DFT results

the reaction SiH(CH3)2* → Si(CH3)2* + H* on Ru(0001) by rev-vdW-DF2 => TS Si···H distance (bond cleavage) 2.33 Å, magnitude of the TS imaginary frequency with the slab atoms held fixed 355 cm-1, net adsorbate charge at the transition state from Bader analysis 0.28 e
elementary step SiH2OCH(CH2N(CH3)2)(CH3)* → SiHOCH(CH2N(CH3)2)(CH3)* + H* on the nickel-terminated (100) surface of δ-Ni2Si (lattice parameters b < a < c) by rev-vdW-DF2 => TS Si···H distance (bond cleavage) 2.35 Å, magnitude of the TS imaginary frequency with the slab atoms held fixed 493 cm-1, net adsorbate charge at the transition state from Bader analysis 0.21 e, ZPE difference between transition state and initial state -0.08 eV
dissociation of SiHOCH(CH2N(CH3)2)(CH3)* into SiOCH(CH2N(CH3)2)(CH3)* and H* on Ni/Si-terminated NiSi(111) by rev-vdW-DF2 (remark: the saddle has no imaginary mode on a rigid slab) => TS Si···H distance (bond cleavage) 1.69 Å, net adsorbate charge at the transition state from Bader analysis -0.23 e, ZPE difference between transition state and initial state -0.05 eV
SiHF(ads) → SiF(ads) + H(ads) on the Ir(111) surface by rev-vdW-DF2 (remark: the saddle is mainly another motion than the bond's breaking) => TS Si···H distance (bond cleavage) 1.52 Å, magnitude of the TS imaginary frequency with the slab atoms held fixed 105 cm-1, net adsorbate charge at the transition state from Bader analysis 0.82 e, ZPE difference between transition state and initial state -0.02 eV